Computed values

We ran r²SCAN on Y2Au2Sn3 in Cmcm and found that its mean Bader charge (Y) is 1.61 e, its mean Bader charge (Au) is -0.90 e and its mean Bader charge (Sn) is -0.48 e.
We ran r²SCAN on Mo4Al3 in I4/mmm and found that its volume is 15.3 Å³ per atom.
We ran r²SCAN on YCoNi in #74 and found that its field gradient Vzz (Y) is 1.67 ×10²¹ V/m², its field gradient's asymmetry (Y) is 0.98, its field gradient Vzz (Co) is -2.28 ×10²¹ V/m², its field gradient's asymmetry (Co) is 0.73, its quadrupole coupling size (Co) is 23.2 MHz and its highest NQR line (Co) is 4.68 MHz.
We ran r²SCAN on Sc2Co2Si in #71 and found that its reflectance (450 nm) is 50 %, its reflectance (550 nm) is 53 %, its reflectance (633 nm) is 52 % and its reflectance (650 nm) is 52 %.
When P4O7Se in #2 is calculated with r²SCAN+rVV10, the energy of formation is -1.68 eV per atom.
We ran r²SCAN on ScRh6Sb4 in #187 and found that its mean Bader charge (Sc) is 1.63 e, its mean Bader charge (Rh) is -0.50 e and its mean Bader charge (Sb) is 0.35 e.
We ran r²SCAN+rVV10 on C15H11N3O6 in #2 and found that its electrons per atom (filled shells, C 2p) is 2.6, its band centre from the valence band top (filled shells, C 2p) is -4.74 eV, its electrons per atom (filled shells, H 1s) is 0.6, its band centre from the valence band top (filled shells, H 1s) is -6.19 eV, its electrons per atom (filled shells, O 2p) is 4.6 and its band centre from the valence band top (filled shells, O 2p) is -3.31 eV.
When C14H18N4Se2 in P-1 is calculated with r²SCAN+rVV10 shifted to the HSE06 gap, the refractive index at 589 nm (at 39° from c) is 1.77, the refractive index at 589 nm (at 40° from b) is 1.90 and the refractive index at 589 nm (at 14° from a) is 2.12.